{"compound": "Ti-Mo-Ru compound Ti3MoRu2", "space_group": "P-3m1, #164", "method": "GGA-PBEsol", "density [g/cm³]": 8.442, "mean distance to the nearest neighbour [Å]": 2.638, "lattice constant a [Å]": 4.343, "lattice constant c [Å]": 10.64, "mean distance from the Ru site to its first shell of neighbours [Å]": 2.802}